DFT results

When Sr3AgBiO6 [R-3c] is calculated with DFT-r2SCAN, the field gradient Vzz (Bi) is 4.45 ×10²¹ V/m², the field gradient's asymmetry (Bi) is 0.00, the quadrupole coupling size (Bi) is 45.4 MHz, the highest NQR line (Bi) is 7.57 MHz, the field gradient Vzz (O) is 7.67 ×10²¹ V/m² and the field gradient's asymmetry (O) is 0.44.
When SrCu2 [I41/amd, tetragonal] is calculated with DFT-r2SCAN, the field gradient Vzz (Sr) is 1.76 ×10²¹ V/m², the field gradient's asymmetry (Sr) is 0.00, the quadrupole coupling size (Sr) is 13.0 MHz, the highest NQR line (Sr) is 2.16 MHz, the field gradient Vzz (Cu) is 4.35 ×10²¹ V/m² and the field gradient's asymmetry (Cu) is 0.10.
We ran DFT-r2SCAN on Cu2In2SiS6 [Cc, monoclinic] and found that its field gradient Vzz (Si) is -0.53 ×10²¹ V/m² and its field gradient's asymmetry (Si) is 0.93.
When Rb3AsO3S [P21/m, monoclinic] is calculated with DFT-r2SCAN, the field gradient Vzz (As) is 5.68 ×10²¹ V/m², the field gradient's asymmetry (As) is 0.23, the quadrupole coupling size (As) is 42.7 MHz, the highest NQR line (As) is 21.6 MHz, the field gradient Vzz (S) is 17.8 ×10²¹ V/m² and the field gradient's asymmetry (S) is 0.02.
When Zr2Co2Au [P4/mbm] is calculated with DFT-r2SCAN, the field gradient Vzz (Zr) is 5.30 ×10²¹ V/m², the field gradient's asymmetry (Zr) is 0.38, the quadrupole coupling size (Zr) is 22.6 MHz, the highest NQR line (Zr) is 6.59 MHz, the field gradient Vzz (Co) is 3.83 ×10²¹ V/m² and the field gradient's asymmetry (Co) is 0.81.
We ran DFT-r2SCAN on ZnGe13Si17P [Pm] and found that its field gradient Vzz (Zn) is 1.86 ×10²¹ V/m², its field gradient's asymmetry (Zn) is 0.90, its quadrupole coupling size (Zn) is 5.50 MHz, its highest NQR line (Zn) is 1.48 MHz, its field gradient Vzz (P) is -5.67 ×10²¹ V/m² and its field gradient's asymmetry (P) is 0.96.
When NaGaUO5 [C2/c, monoclinic] is calculated with DFT-r2SCAN, the field gradient Vzz (Na) is 1.57 ×10²¹ V/m², the field gradient's asymmetry (Na) is 0.10, the quadrupole coupling size (Na) is 3.95 MHz, the highest NQR line (Na) is 1.98 MHz, the field gradient Vzz (Ga) is 2.48 ×10²¹ V/m² and the field gradient's asymmetry (Ga) is 0.84.
We ran r2SCAN+U on Ba2ZrWO6 [I4/mmm] and found that its field gradient Vzz (Ba) is 2.15 ×10²¹ V/m², its field gradient's asymmetry (Ba) is 0.00, its quadrupole coupling size (Ba) is 12.3 MHz, its highest NQR line (Ba) is 6.13 MHz, its field gradient Vzz (Zr) is -2.77 ×10²¹ V/m² and its field gradient's asymmetry (Zr) is 0.00.
When MgPd14Sb [P4/mmm] is calculated with DFT-r2SCAN, the field gradient Vzz (Mg) is -0.32 ×10²¹ V/m², the field gradient's asymmetry (Mg) is 0.00, the quadrupole coupling size (Mg) is 1.52 MHz, the highest NQR line (Mg) is 0.456 MHz, the field gradient Vzz (Sb) is -3.27 ×10²¹ V/m² and the field gradient's asymmetry (Sb) is 0.00.
When Mg3Rh2PtIn3 [P-62m, hexagonal] is calculated with DFT-r2SCAN, the field gradient Vzz (In) is -7.12 ×10²¹ V/m², the field gradient's asymmetry (In) is 0.57, the quadrupole coupling size (In) is 133 MHz and the highest NQR line (In) is 21.6 MHz.
When KLi2Ga2Ge2 [R-3m, rhombohedral] is calculated with DFT-r2SCAN, the field gradient Vzz (K) is -0.64 ×10²¹ V/m², the field gradient's asymmetry (K) is 0.00, the quadrupole coupling size (K) is 0.927 MHz, the highest NQR line (K) is 0.464 MHz, the field gradient Vzz (Li) is -0.04 ×10²¹ V/m² and the field gradient Vzz (Ga) is 6.52 ×10²¹ V/m².
We ran r2SCAN+rVV10 on CsHg2AuBr8 [P-1, triclinic] and found that its field gradient Vzz (Cs) is -10.2 ×10²¹ V/m², its field gradient's asymmetry (Cs) is 0.87, its quadrupole coupling size (Cs) is 0.842 MHz and its highest NQR line (Cs) is 0.166 MHz.